Computed values

PtZrS4 (C2/m) by PBE0@PBE -> calculated smallest direct gap 2.182 eV
Al2Ta (Fm-3m) by PBEsol -> density of states within about 0.2 eV of the Fermi level 1.056 states/eV per atom, mean Fermi velocity 3.707 10⁵ m/s
ordered PbZr0.5Ti0.5O3 (P4/mmm) by LDA (remark: doubtful: it includes the strain energy of another functional's geometry) -> formation energy -2.71 eV/atom
Co3Ni4Cu3 (P3m1) by PBEsol -> net magnetic moment 0.69 μB/atom
ordered GaSe0.5S0.5 (P3m1), -1% uniaxial strain along [11-20] by PBE+D3(BJ) -> calculated band gap 1.08 eV
CrAgSe2 (R3m), spins ferromagnetic by LDA (remark: doubtful: it includes the strain energy of another functional's geometry) -> formation energy -0.21 eV/atom
Mo4SeS (P-3m1) by r²SCAN+rVV10 (remark: doubtful: it includes the strain energy of another functional's geometry) -> formation energy 0.10 eV/atom
Li2CrO4 (Cmcm) by LDA (remark: doubtful) -> mean electron effective mass 3.06 m_e
Nb2TaCO2 (Cm), +0.5% uniaxial strain along [010] by PET-OMat-S (machine-learned potential) -> energy relative to the unstrained cell 0.289 meV/atom, uniaxial stress, positive in tension 1.606 GPa
SnGeBi2Sb2Se8 (P2) by MACE-MPA-0 (machine-learned potential) -> volume 29.4 Å³/atom
ordered SnS1.5Se0.5 (P3m1) by PBEsol+D3 -> mean electron effective mass 0.32 m_e
ZnNa2SiO4 (C2221) by PBEsol -> formation energy -2.19 eV/atom
Ga2NP (P3m1) by LDA (remark: doubtful: it includes the strain energy of another functional's geometry) -> formation energy -0.33 eV/atom
MoCsF3 (Pm-3m) by r2SCAN -> calculated band gap 0.00 eV
ordered In0.5Ga0.5N (P-4m2) by PET-OMAD-S+D3(BJ) (machine-learned potential) -> volume 13.1 Å³/atom
Pb2SeSO6 (Pm) by SCAN -> formation energy -1.34 eV/atom